Computed values

We ran PBEsol+SOC on rhombohedral Ca2FeAgO6 in R-3 and found that its N(E) within ~0.2 eV of EF is 0.417 states/eV per atom, its largest on-site spin moment is 2.364 μB and its maximum magnitude of the site-projected orbital moment is 0.008 μB.